Ti substituting for Al at the Σ9 (221)[1-10] symmetric tilt grain boundary in CsCl-type RuAl, A = 0.80 nm² per solute | PBEsol (remark: not checked against measurements) | lowest segregation energy, referenced to a substitutional site in bulk RuAl (negative values favour segregation): 0.06 eV